First-principles data

Within r2SCAN + T-matrix and Boltzmann transport, V on Si's site in zinc-blende GeSi (F-43m) (ordered model, charge -1, 2 unpaired electrons, no free-carrier scattering, 1e20 defects/cm³, 300 K, relaxation-time approximation) (remark: this method missed its lab check on dopants that give free carriers; leaves out scattering by the defect's spin or reorientation; the real, disordered material conducts heat much less well) is found to have a phonon frequency (below which 50% of the heat is carried) of 1.6 THz and a phonon mean free path (below which 50% of the heat is carried) of 680 nm.

Within r2SCAN+rVV10, the reaction HfCl4 → HfCl3* + Cl* at a full inhibitor layer of benzotriazole (bound by benzotriazole → C6H4N3* + ½ H2; 4.7 per nm²) on bare (111) face of copper (1.48 nm² cell) (remark: not checked against measurements) is found to have a reaction energy (from the separated reactants to the adsorbed products) of 1.83 eV.

Within ωB97M-V//ωB97X-D3(BJ), the gas-phase dissociative electron attachment e⁻ + Se(OH)(OMe) → Se(OH) + OCH3⁻ (remark: not checked against measurements) is found to have a thermochemical threshold energy at 0 K of 0.90 eV.

Within ωB97X-D3(BJ), gaseous SeHCl⁻ (doublet, anion of: chlorohydridoselenium) is found to have a Se-H distance of 1.462 Å, a Se-Cl distance of 2.793 Å and a Cl-Se-H angle of 84 degrees.

Within r2SCAN + T-matrix and Boltzmann transport, H in an interstitial position in c-diindium trioxide (charge +1, no free-carrier scattering, 1e20 defects/cm³) (remark: this method missed its lab check on dopants that give free carriers; the defect's scattering is probably a little low) is found to have a lattice thermal conductivity at 200 K of 21.5 W/(m K), a lattice thermal conductivity at 400 K of 9.32 W/(m K) and a lattice thermal conductivity at 600 K of 6.20 W/(m K).

An O atom (neighbours In at 2.13 Å (which has 5 O), In at 2.16 Å (5 O), Ga at 2.20 Å (5 O), In at 2.33 Å (5 O); 2.44 Å from the defect) at an O vacancy (charge +2; the missing O was bonded to 4 In; nearest metals In at 2.1 Å, In at 2.5 Å, In at 2.6 Å, In at 2.7 Å and Zn at 3.6 Å) in non-crystalline In–Ga–Zn oxide with [In]:[Ga]:[Zn] = 2:1:1 (1 eV broadening, energy scale calibrated to ZnO's measured peak) was studied in r2SCAN with half a core hole (remark: such values missed their lab check; a learned potential made the glass), where its onset of the O K-edge absorption (where the cross-section reaches 0.25 Mb) equals 530.94 eV, its centroid of the O K-edge absorption (over 528 to 548 eV) equals 538.24 eV, its peak energy of the O K-edge absorption (1st of 3 peaks) equals 532.8 eV, its peak energy of the O K-edge absorption (2nd of 3 peaks) equals 535.9 eV and its peak energy of the O K-edge absorption (3rd of 3 peaks) equals 540.3 eV.

Within harmonic transition-state theory on r2SCAN+rVV10//rev-vdW-DF2, the reaction Ru(CH2CHCHCH2)(PhEt)* → Ru(CH2CHCHCH)(PhEt)* + H* on Ru(0001) precovered with 0.6 PhEt per nm² (1.59 nm² cell, PhEt: ethylbenzene) (remark: the same calculation in rev-vdW-DF2 missed its lab check on clean surfaces' barriers; may be too fast, as any rise to the separated fragments isn't counted) is found to have a log10 of the forward rate constant in s⁻¹ (200 °C) of 11.6, a log10 of the forward rate constant in s⁻¹ (300 °C) of 11.9, a log10 of the forward rate constant in s⁻¹ (400 °C) of 12.1 and a log10 of the reaction probability per collision from the gas (300 °C, if the layer doesn't block it) of 0.0.

beta-tantalum heminitride (r2SCAN structure) was studied in r2SCAN + SOC, where its product ρλ of resistivity and mean free path (constant mean free path, along a) equals 23.6 ×10⁻¹⁶ Ω m², its product ρλ of resistivity and mean free path (constant mean free path, along c) equals 10.3 ×10⁻¹⁶ Ω m² and its product ρλ of resistivity and mean free path (constant mean free path, from the conductivity's mean over directions) equals 16.5 ×10⁻¹⁶ Ω m².

Within PBEsol + Boltzmann transport, AlB2-type niobium diboride (P6/mmm, hexagonal) (remark: the same calculation in r2SCAN missed its lab check) is found to have a phonon-limited resistivity at 673 K (along a) of 22.9 μΩ cm, a phonon-limited resistivity at 673 K (along c) of 22.0 μΩ cm and a phonon-limited resistivity at 673 K (averaged over directions) of 22.6 μΩ cm.

Within CCSD(T)//ωB97X-D3(BJ), the gas-phase ligand exchange ScCl3 + AlH(CH3)2 → ScHCl2 + Al(CH3)2Cl (remark: not checked against measurements) is found to have a reaction enthalpy at 298 K of 51.4 kJ/mol.

Interstitial Li in wurtzite ZnO (P63mc) (charge +1) was studied in r²SCAN, where its distance from Li to O (the 3 nearest O) equals 1.92 Å, its stretching force constant between Li and O (the 3 nearest O) equals 2.2 eV/Å², its distance from Li to Zn (the 3 nearest Zn) equals 2.40 Å, its stretching force constant between Li and Zn (the 3 nearest Zn) equals 2.8 eV/Å², its distance from Li to Zn (the 4th to 6th nearest Zn) equals 2.47 Å and its stretching force constant between Li and Zn (the 4th to 6th nearest Zn) equals 2.3 eV/Å².

Within ωB97M-V//ωB97X-D3(BJ), the gas-phase ligand exchange SiH3N(CH3)2 + Al(C2H5)3 → SiH3CH2CH3 + Al(N(CH3)2)(C2H5)2 (remark: not checked against measurements) is found to have a reaction enthalpy at 298 K of -52.0 kJ/mol, a Gibbs energy of reaction at 100 °C and 1 bar of -51.0 kJ/mol, a Gibbs energy of reaction at 200 °C and 1 bar of -51.2 kJ/mol, a Gibbs energy of reaction at 300 °C and 1 bar of -51.4 kJ/mol and a Gibbs energy of reaction at 400 °C and 1 bar of -51.7 kJ/mol.